First-principles data

formula; symmetry; system; functional; remark; result; lab value
GePdPtSi; Pmn2₁, orthorhombic; -; optB86b-vdW; -; density of states within about 0.2 eV of the Fermi level 0.262 states/eV per atom; -
zinc-blende AlAs(110) slab; -; 14.2 Å thick; PW91; -; ionization energy 5.36 eV; AlAs (F-43m): ionisation energy 6 eV
HfOS; P2₁3, cubic; -; CHGNet 0.3.0 (machine-learned potential); -; volume 15.4 Å³/atom; -
sphalerite SeZn(110) slab; -; 18.3 Å thick; PBE; -; "mean distance to the nearest neighbour 2.454 Å; distance between the film's outermost nuclei 16.54 Å; shortest distance between two atoms 2.413 Å"; -
stishovite (O₂Si); P4₂/mnm, tetragonal; (001) surface plane, 16.2 Å thick; HSE06@PBE; -; ionization energy 8.13 eV; O2Si (amorphous): ionisation energy 9.4 eV
ordered Hf₀.₅Ti₀.₅N(110) slab; P4/mmm, tetragonal; 8.8 Å thick; LDA; doubtful: it includes the strain energy of another functional's geometry; surface energy 1.88 J/m2; -
AsClTa; R3m, rhombohedral; sheet, number of layers: 1; PBE+D3(BJ); -; density of states within about 0.2 eV of the Fermi level 0.478 states/eV per atom; -
NbS₈W₃; Pmm2, orthorhombic; neutral vacancy on the S sublattice (V(S)) (site 2 of 4), 24-atom cell, chemical potentials of the pure elements; r2SCAN; doubtful: it includes the strain energy of another functional's geometry; formation energy 2.52 eV; -